In-Ga-Zn oxide (amorphous, 1:4:1 metal atomic ratio), Zn atom (bonded to 4 O; 3.35 Å from the defect) at an O vacancy with one H 2.5 Å away (charge +1; as H on metal; the missing O was bonded to 3 Ga; the metals nearest to the vacant site are Ga at 1.8 Å, Ga at 2.2 Å, Ga at 2.3 Å, Zn at 2.8 Å and Ga at 3.1 Å) by LAK on r2SCAN geometries (remark: such values missed their lab check; a learned potential made the glass) -> QCC C_Q for Zn-67 -28.1 MHz
Zr adatom on Ru(10$\bar{1}$0) by r2SCAN+rVV10 (remark: this method missed its lab check on metal adatoms; the slab's magnetism may be an artefact) -> adsorption energy referenced to the isolated gas-phase atom (negative if bound) -7.400 eV
adsorbate-free Pd (111) facet, Cl atom (in Cl3Si; bonded to Si, and to Pd of the surface) of reacted SiCl4 (split into Cl3Si (on Pd) and Cl (on Pd)), at a coverage of 0.95/nm² by r2SCAN on r2SCAN+rVV10 geometries (remark: other products may be lower) -> Bader effective charge of chlorine in the ground state -0.63 e, q$_{Bader}$(Cl) with the core hole (hole charge included) -0.05 e, adsorbate Bader electron gain in the core-hole state (overstates charge transfer) 0.62
Ru_5 cluster on α-cristobalite SiO$_2$(101) (2.4 OSiMe3/nm², 2.4 OH/nm²), most stable structure located, not reacted with the substrate by DFT (PBEsol) (remark: the same calculation in r2SCAN+rVV10 missed its lab check; may include a change of the surface itself; an atom lies within the surface; rests on an intact structure that is metastable against reacting with the surface) -> energy per atom to break the cluster up completely into isolated adatoms on the surface 2.76 eV, energy required to detach a single atom from the cluster onto the bare surface as an isolated adatom 4.48 eV, energy per atom above the bulk-metal reference 3.28 eV, per-atom atomization energy of the supported cluster, to free atoms and the bare surface 4.48 eV, E$_{frag}$ (3 + 2 atoms, fragments adsorbed) 6.43 eV
Al(Me-amd)(C$_2$H$_5$)$_2$ dissociation on Al-terminated NiAl(100) (Al(Me-amd)(C$_2$H$_5$)$_2$* → Al(C$_2$H$_5$)$_2$* + Me-amd*), Me-amd: N,N'-dimethylacetamidinate by harmonic transition-state theory on optB88-vdW//rev-vdW-DF2 (remark: the same calculation in rev-vdW-DF2 missed its lab check on barriers) -> log10(k$_{rev}$/s⁻¹) at 300 °C, per site at unit coverages 5.8, reactive sticking coefficient at 300 °C (log10) 0.0
non-crystalline In-Ga oxide of metal composition In:Ga = 1:2, Ga atom (neighbours O at 1.82, 1.86, 1.88 and 1.88 Å; nearest metal Ga at 2.98 Å), quenched structure 5, no defects by LAK ΔSCF on r2SCAN geometries (remark: not checked against measurements; a learned potential made the glass) -> Ga 2p XPS binding energy shift vs. the mean over Ga atoms in the defect-free film -0.09 eV
OH/4H-SiC(0001) (1 OH on every top-layer Si), surface O atom (bonded to H and Si, and to Al of the adsorbate; donating an H bond to O; 0.1 Å above the adsorbate-free surface's top heavy atom) beside intact adsorbed AlMe3, at a coverage of 1.02/nm² by r2SCAN ΔSCF on r2SCAN+rVV10 geometries (remark: its lab check passed, but had no case like this; an idealized termination) -> O 1s BE (vs. E$_{vac}$ of the adsorbate-free surface, one-point calibration to experiment) 537.34 eV
the reaction W((CH3)3CN)2(N(CH3)2)2* → W((CH3)3CN)(N(CH3)2)2* + (CH3)3CN* on Si-terminated tetragonal WSi2(112) by harmonic transition-state theory on r2SCAN+rVV10//rev-vdW-DF2 (remark: the same calculation in rev-vdW-DF2 missed its lab check on barriers) -> log10 of the forward rate constant in s⁻¹ at 200 °C -11.6, log10 of the forward rate constant in s⁻¹ at 300 °C -7.4, log10 of the forward rate constant in s⁻¹ at 400 °C -4.4, log10(k$_{rev}$/s⁻¹) at 300 °C, per site at unit coverages -18.3, reactive sticking coefficient at 300 °C (log10) -0.3
layered hexagonal (held flat) Al0.75Sc0.25N with Mg on 4.17% of the cation sites and Zr on 4.17% of the cation sites, stress-free, one quasi-random Al32Sc12Zr2Mg2N48 cell by DFT-LDA (remark: not checked against measurements) -> unit-cell parameter a 3.406 angstrom, lattice parameter c 4.239 angstrom
diamond-cubic Ge, boron at a substitutional site adjacent to phosphorus at a substitutional site, at the measured lattice, charge 0, C3v symmetry, local vibrational mode: the 2nd highest of 4, mainly a stretch of P-B by DFT (PBEsol) -> harmonic frequency calculated in the 64-atom host supercell with one k-point 508 cm⁻¹
GaN (P6$_3$mc), primary N recoil, hexagonal wurtzite lattice, struck atom bound to 4 gallium atoms, cell of 192 atoms at 0 K, a single 29.7 eV recoil in the [-0.37 1 -0.63 0.32] direction, 20° from heading straight for a bonded atom, initial line of flight missing the gallium atom 1.8 Å ahead by 0.7 Å by r2SCAN molecular dynamics -> final number of gallium vacancies (V_Ga) 0.00, final number of nitrogen vacancies (V_N) 1, final N$_{int}$ + N$_{off}$-site + N$_{antisite}$ 2, number of same-species replacements 0.00, final PKA displacement 3.4 angstrom
TaN(001)/a-Al$_2$O$_3$/TaN(001) stack with 4.8 extra O atoms per nm², Al atom (bonded to 5 O at 1.90 to 1.97 Å and 1 F at 1.91 Å; bonded to the added F; 4.0 Å into the amorphous Al2O3 from the electrode's outer plane) at F on O's site (2.1 Å into the amorphous Al2O3 from the electrode's outer plane) in a stack by LAK ΔSCF on r2SCAN geometries (remark: atoms' shifts narrowly missed their lab check; one small model of the interface; the stack has a lower, rebuilt form; the oxide's binding energies are probably too high) -> Al 2p CEBE (zero at E$_F$, scale calibrated to one measured line) 76.28 eV
clean α-Al$_2$O$_3$(1$\bar{1}$02) surface, ordered monolayer of the thiol C10H5F17S (R-SH → RS* + H*, R = 1H,1H,2H,2H-perfluorodecyl, H* on a surface anion), coverage 2.05 molecules nm⁻², 1 per surface cell by rev-vdW-DF2 -> number of gauche defects in the tails 1 per cell, number of adsorbate–surface bonds averaged over the molecules 2 per molecule, molecule–substrate bond length d(F–Al) 2.13 angstrom, molecule–substrate bond length d(S–Al) 2.34 angstrom
clean GaAs(110) slab, band of the antisymmetric Mo-O stretch of O bonded to Ga and Mo (one mode per cell) at the reacting site after the step MoO2Cl2 → MoO2Cl* + Cl*, cell area 1.4 nm² by DFT (PBEsol) (remark: the product may have lower forms) -> mean length of the bonds involved in the stretch 1.732 angstrom
amorphous In-Ga-Zn oxide (In:Ga:Zn = 1:2:1), In atom (bonded to 6 O; to 7 O without the defect; 2.33 Å from the defect) at an O vacancy (charge 0; the missing O was bonded to 1 In and 2 Ga; nearest metals Ga at 1.5 Å, Ga at 1.6 Å, In at 2.3 Å, Zn at 2.9 Å and Zn at 2.9 Å) by HSE06 on r2SCAN geometries (remark: such values missed their lab check, which had only other elements; a learned potential made the glass) -> ¹¹⁵In C_Q -146 MHz
3C-SiC:Pb (F-43m, 1.56% of C sites, [Pb] = 7.6×10²⁰ cm⁻³), neutral dopants on a regular lattice, r2SCAN cell of the dopant-free crystal, SOC off by TASK on r2SCAN geometries (remark: not checked against measurements) -> theoretical centroid of the second-lowest in-gap impurity band, measured from the valence band maximum 1.24 eV, theoretical bottom of the second-lowest impurity band in the gap above the valence band edge 1.06 eV, theoretical top of the second-lowest impurity band in the band gap, measured from the valence band maximum 1.43 eV, filling of the second-lowest impurity band in the gap 100 %, on-site Pb contribution to the second-lowest impurity band in the forbidden gap 32 %, Pb-neighbor weight of the next-to-lowest impurity band in the gap 20 %
product complex of the gas-phase ligand exchange Sn(N(CH3)2)4 + Al(CH3)3 → Sn(N(CH3)2)3(CH3) + Al(N(CH3)2)(CH3)2, S = 0 by ωB97M-V//ωB97X-D3(BJ) (remark: not checked against measurements) -> enthalpy relative to the separated reactants at 298 K -209.9 kJ mol⁻¹
In-Ga-Zn oxide (amorphous, 4:1:1 metal atomic ratio), O atom (bonded to 1 In, 1 Ga and 2 Zn at 1.88 to 2.39 Å), quenched structure 7, no defects by LAK on r2SCAN geometries (remark: such values missed their lab check; a learned potential made the glass) -> ¹⁷O NMR quadrupolar coupling parameter C_Q 2.40 MHz
intermediate of the gas-phase oxidative addition Rh(EtCp) + GeH4 → RhH(EtCp)(GeH3), spin triplet, original bonds retained alongside the new ones by PBE0-D3(BJ)//ωB97X-D3(BJ) (remark: not checked against measurements) -> enthalpy relative to the separated reactants at 298 K -123.9 kJ mol⁻¹
abstraction Ga(C$_2$H$_5$)$_3$(g) + Cl(g) → Ga(CH$_3$CH)(C$_2$H$_5$)$_2$(g) + HCl(g) by r2SCAN-D4//ωB97X-D3(BJ) (remark: the same calculation in ωB97M-V missed its lab check on activation energies; the saddle lies below the separated products) -> activation enthalpy at 298 K relative to the separated reactants on the doublet surface -92.0 kJ mol⁻¹
boron at the coincidence-lattice interface of rhodium (111) with the (0001) face of β-phase Si$_3$N$_4$, areal solute density 1/1.56 nm⁻², commensurate 25:3 surface cells, θ = 30°, ε(Si$_3$N$_4$) = 2%, 2% by r2SCAN meta-GGA (remark: not checked against measurements; an idealized interface, with no sites tried inside the Si3N4; the fracture surfaces are metastable; the host has moments that may be an artifact; includes a transfer of charge that parted faces wouldn't have) -> fracture-surface segregation energy of an interstitial solute relative to bulk Rh, solute on the Si$_3$N$_4$ side (negative if bound) -0.20 eV
outward N diffusion at RuAl(100) (Al-terminated), N coverage 5.6 nm⁻² (4 per cell), least strongly bound atom, lowest-energy site at depth 2.15–4.3 Å → lowest-energy subsurface site at depth ≤ 2.15 Å, others stay on the surface by rev-vdW-DF2 (remark: not checked against measurements) -> overall activation barrier E$_a$ (not ZPE-corrected) 1.80 eV, zero-point energy correction to the barrier -0.03 eV
β-Si3N4 (P63/m), Hf on Si's site next to interstitial O, in its lowest form at each charge by DD-r2SCAN (remark: not checked against measurements) -> minimum principal component of the elastic dipole tensor, charge state -2, Fermi level at the valence band maximum (positive for expansion) 13.7 eV, P$_2$ (principal elastic dipole components ordered P$_1$ ≤ P$_2$ ≤ P$_3$, positive = expansive), q = -2, E$_F$ = E$_{VBM}$ 27.4 eV, highest principal component of the elastic dipole tensor, P$_{max}$ (charge state -2, Fermi level at the valence band maximum, positive for expansion of the host) 33.3 eV
SiH$_3$CH$_3$* dissociation to SiH$_2$CH$_3$* + H* on the (111) face of Si-terminated CoSi$_2$ carrying 1.8 PF$_3$ per nm², surface cell area 1.12 nm² by harmonic transition-state theory on RPBE//rev-vdW-DF2 -> log10(k$_{rev}$/s⁻¹) at 300 °C, per site at unit coverages 2.5
amorphous In-Ga-Zn oxide (In:Ga:Zn = 1:3:2), H atom (of a hydroxyl; nearest O at 0.981 and 1.82 Å; its O has Ga at 1.83 Å (which has 4 O), Zn at 1.92 Å (4 O)) at interstitial H (charge +1; as a hydroxyl; nearest metals Ga at 2.4 Å, Zn at 2.6 Å, Ga at 2.7 Å, Ga at 2.9 Å and Zn at 3.0 Å) by r2SCAN meta-GGA (remark: such values missed their lab check, which had only other elements; a learned potential made the glass) -> nuclear quadrupole coupling constant C_Q of ²H 0.241 MHz, quadrupolar asymmetry 0.09
Si(001) with an overlayer of SiO$_2$, Si dangling bond (backed by three Si) (charge -1; 0.5 Å into the Si from the interface; nearest its centre are Si at 0.0 Å, Si at 2.3 Å and Si at 2.4 Å) in a stack by PBEsol on HSE06 geometries (remark: atoms' shifts narrowly missed their lab check; one small model of the interface) -> change in initial-state O 1s binding energy caused by the defect at one atom 3.6 Å from its centre -0.36 eV, mean defect-induced chemical shift of the silicon 2p binding energy (initial state, 2 atoms at 3.7 Å from the defect centre) -0.42 eV, mean defect-induced chemical shift of the silicon 2p binding energy (initial state, 2 atoms at 3.8 Å from the defect centre) -0.41 eV, change in initial-state O 1s binding energy caused by the defect at one atom 3.8 Å from its centre -0.38 eV, defect-induced Si 2p XPS binding energy shift in the initial-state approximation for the one atom of the lower-valued of 2 types located 3.9 Å from the center of the defect -0.39 eV, defect-induced Si 2p BE shift without final-state effects (one atom 3.9 Å from the defect center, higher signed value of the 2 site types there) -0.27 eV
parallel bilayer of MgBr2 on HfSe2 with its upper layer shifted 5/6 of the cell's long diagonal from AbC CaB stacking, upper-case anion and lower-case cation sites, lettered from below, strained to a common lattice, AbC AbC located at 1/3 by r2SCAN+rVV10 (remark: not checked against measurements) -> ΔE relative to AbC AbC stacking 40.21 meV per unit cell, vertical separation between the closest atomic planes of neighboring layers 3.608 angstrom, electrostatic potential difference (vacuum above minus vacuum below) 85.4 mV
N dangling bond bonded to two Si, close to the interface of Si$_3$N$_4$ on polar Al$_{0.25}$Ga$_{0.75}$N faces, 2.4 Å into the amorphous Si3N4 from interface 2, the N face, (000-1), of Al0.25Ga0.75N against Si3N4, total charge 0, reaction: N-H + H′2 → N-H′ + HH′ by r2SCAN+rVV10 (remark: one path at one site in one model; an end point may not be fully relaxed; more than one step, with one saddle converged; the path dips below its end; not checked against measurements) -> E$_a$,rev 1.18 eV
gas-phase ligand exchange Ti(N(CH3)2)3Cp + AlCl3 → Ti(N(CH3)2)3Cl + AlCpCl2 by r2SCAN-D4//ωB97X-D3(BJ) (remark: not checked against measurements; the saddle lies below the separated products; a lower saddle may exist; a far lower saddle may exist) -> H(TS) − H(separated reactants) at 298 K on the singlet (S = 0) surface -11.3 kJ mol⁻¹
gas-phase ion-pair formation e⁻ + SiCl3(hmds) → SiCl2(hmds)⁺ (rearranged) + Cl⁻ + e⁻, hmds: bis(trimethylsilyl)amido by B2GP-PLYP-D3(BJ)//ωB97X-D3(BJ) (remark: not checked against measurements) -> thermochemical threshold at 0 K 6.66 eV
W (Im$\bar{3}$m), vacancy-mediated migration of hafnium, substitutional on the W site, paired with V_W by optB86b-vdW on r2SCAN geometries (remark: not checked against measurements) -> 3D migration barrier 1.75 eV, highest saddle-point energy for solute jumps, relative to the most stable solute–vacancy pair 1.13 eV, binding energy of the solute–vacancy pair (positive values mean binding) 0.06 eV
adsorbate-free Cu (111) facet, C atom (bonded to N and 3 C) of intact adsorbed tBuNHNH2, at a coverage of 1.14/nm² by RPBE ΔSCF on r2SCAN+rVV10 geometries (remark: its lab check passed, but had no case like this; the hole is probably overscreened in this small cell) -> BE(C 1s) relative to the Fermi edge with single-line experimental calibration 286.91 eV